Simulation summary

## AuFe<sub>4</sub>Ti [F-43m]
EAM (force field) results
longitudinal speed of sound in a polycrystal: 5.495 km/s
transverse speed of sound in a polycrystal: 2.832 km/s
elastic Debye temperature: 398.9 K

## half-Heusler SnPdZr
PET-OMAD-S (machine-learned potential) results
longitudinal speed of sound in a polycrystal: 4.771 km/s
transverse speed of sound in a polycrystal: 2.461 km/s
elastic Debye temperature: 297.9 K

## PbCdSn2TeSe3 [Pmmm]
PBEsol results
longitudinal speed of sound in a polycrystal: 3.562 km/s
transverse speed of sound in a polycrystal: 1.910 km/s
elastic Debye temperature: 211.9 K

## ZnMg<sub>3</sub>Si<sub>2</sub> [Pn-3m]
BEEF-vdW results
longitudinal speed of sound in a polycrystal: 6.370 km/s
transverse speed of sound in a polycrystal: 3.791 km/s
elastic Debye temperature: 456.9 K

## Hf2Ti2CN [Cmmm]
PBEsol results
longitudinal speed of sound in a polycrystal: 6.145 km/s
transverse speed of sound in a polycrystal: 3.539 km/s
elastic Debye temperature: 485.9 K

## antifluorite Na<sub>2</sub>O
PBEsol results
longitudinal speed of sound in a polycrystal: 6.131 km/s
transverse speed of sound in a polycrystal: 3.637 km/s
elastic Debye temperature: 496.5 K

## SnOsVLi [F-43m]
PBEsol results
longitudinal speed of sound in a polycrystal: 4.960 km/s
transverse speed of sound in a polycrystal: 2.406 km/s
elastic Debye temperature: 329.8 K

## PtCo<sub>3</sub> [Pm-3m]
MACE-MPA-0 (machine-learned potential) results
longitudinal speed of sound in a polycrystal: 5.423 km/s
transverse speed of sound in a polycrystal: 3.030 km/s
elastic Debye temperature: 435.4 K

## Al<sub>2</sub>Ga<sub>3</sub>InN<sub>6</sub> [C222]
PBEsol results
longitudinal speed of sound in a polycrystal: 7.520 km/s
transverse speed of sound in a polycrystal: 4.179 km/s
elastic Debye temperature: 610.9 K

## CuMn<sub>2</sub>Ge [P4/mmm]
PBEsol results
longitudinal speed of sound in a polycrystal: 5.812 km/s
transverse speed of sound in a polycrystal: 3.171 km/s
elastic Debye temperature: 458.1 K

## MnNbTa [Ima2]
PBEsol results
longitudinal speed of sound in a polycrystal: 4.699 km/s
transverse speed of sound in a polycrystal: 1.692 km/s
elastic Debye temperature: 229.4 K

## V2MoCr [Fm-3m]
PET-OMAD-S (machine-learned potential) results
longitudinal speed of sound in a polycrystal: 5.876 km/s
transverse speed of sound in a polycrystal: 2.459 km/s
elastic Debye temperature: 352.3 K

## GaAlB2As4 [Amm2]
PBEsol results
longitudinal speed of sound in a polycrystal: 6.134 km/s
transverse speed of sound in a polycrystal: 3.640 km/s
elastic Debye temperature: 458.5 K

## TaMoGe2Si2 [Amm2]
PBEsol results
longitudinal speed of sound in a polycrystal: 6.543 km/s
transverse speed of sound in a polycrystal: 4.080 km/s
elastic Debye temperature: 547.6 K

## AlGaSb<sub>2</sub> [Pmn2<sub>1</sub>]
LDA results
longitudinal speed of sound in a polycrystal: 4.458 km/s
transverse speed of sound in a polycrystal: 2.553 km/s
elastic Debye temperature: 277.9 K

## MnFeNi [Imm2]
PBEsol results
remark: doubtful
longitudinal speed of sound in a polycrystal: 6.396 km/s
transverse speed of sound in a polycrystal: 3.818 km/s
elastic Debye temperature: 573.3 K

## ZnHgCd<sub>2</sub>S<sub>3</sub>Se [Pm]
PBEsol results
longitudinal speed of sound in a polycrystal: 3.885 km/s
transverse speed of sound in a polycrystal: 1.816 km/s
elastic Debye temperature: 210.6 K

## Ir<sub>4</sub>EuSrGe<sub>4</sub> [Cmmm]
PBEsol results
longitudinal speed of sound in a polycrystal: 4.374 km/s
transverse speed of sound in a polycrystal: 2.553 km/s
elastic Debye temperature: 320.3 K

## AgCu<sub>2</sub>Sr<sub>3</sub>As<sub>3</sub> [R32]
PBEsol results
longitudinal speed of sound in a polycrystal: 4.378 km/s
transverse speed of sound in a polycrystal: 2.535 km/s
elastic Debye temperature: 295.8 K

## LiNaTe [F-43m]
SevenNet-0 (machine-learned potential) results
longitudinal speed of sound in a polycrystal: 2.873 km/s
transverse speed of sound in a polycrystal: 1.296 km/s
elastic Debye temperature: 143.5 K

## Sr3BiO [Pm-3m]
PET-OMAD-S (machine-learned potential) results
longitudinal speed of sound in a polycrystal: 3.319 km/s
transverse speed of sound in a polycrystal: 1.876 km/s
elastic Debye temperature: 207.2 K

## MnHfSc<sub>2</sub> [P4/mmm]
PBEsol results
longitudinal speed of sound in a polycrystal: 4.071 km/s
transverse speed of sound in a polycrystal: 2.026 km/s
elastic Debye temperature: 253.9 K

## W<sub>2</sub>MoTa [Fm-3m]
SevenNet-0 (machine-learned potential) results
longitudinal speed of sound in a polycrystal: 4.387 km/s
transverse speed of sound in a polycrystal: 1.420 km/s
elastic Debye temperature: 188.8 K

## TiZnF<sub>6</sub> [Fm-3m]
PET-MAD-S 1.6 (machine-learned potential) results
longitudinal speed of sound in a polycrystal: 6.499 km/s
transverse speed of sound in a polycrystal: 3.321 km/s
elastic Debye temperature: 453.5 K

## Au<sub>3</sub>Fe [Pmmn]
PBEsol results
longitudinal speed of sound in a polycrystal: 3.647 km/s
transverse speed of sound in a polycrystal: 1.517 km/s
elastic Debye temperature: 203.3 K

## HgBaKSb [F-43m]
PET-MAD-S 1.6+D3(BJ) (machine-learned potential) results
longitudinal speed of sound in a polycrystal: 2.616 km/s
transverse speed of sound in a polycrystal: 1.452 km/s
elastic Debye temperature: 147.0 K

## β-AuTi<sub>3</sub>
PET-OMAD-S (machine-learned potential) results
longitudinal speed of sound in a polycrystal: 5.161 km/s
transverse speed of sound in a polycrystal: 2.919 km/s
elastic Debye temperature: 383.6 K

## TaGaO<sub>4</sub> [F-43m]
PET-OMAD-S (machine-learned potential) results
longitudinal speed of sound in a polycrystal: 5.792 km/s
transverse speed of sound in a polycrystal: 2.215 km/s
elastic Debye temperature: 255.5 K

## Co<sub>4</sub>Sc<sub>2</sub>BCSi<sub>2</sub> [Amm2]
HSE06 results
longitudinal speed of sound in a polycrystal: 8.108 km/s
transverse speed of sound in a polycrystal: 4.817 km/s
elastic Debye temperature: 710.1 K

## Cs2SI3ClBr2 [Fmm2]
PBEsol results
longitudinal speed of sound in a polycrystal: 2.070 km/s
transverse speed of sound in a polycrystal: 1.151 km/s
elastic Debye temperature: 115.7 K

## CaBa<sub>3</sub>Si<sub>8</sub> [R32]
HISS results
longitudinal speed of sound in a polycrystal: 5.512 km/s
transverse speed of sound in a polycrystal: 3.261 km/s
elastic Debye temperature: 372.4 K

## Ti2MoIr [Fm-3m]
PET-OMAD-S (machine-learned potential) results
longitudinal speed of sound in a polycrystal: 5.373 km/s
transverse speed of sound in a polycrystal: 2.775 km/s
elastic Debye temperature: 377.4 K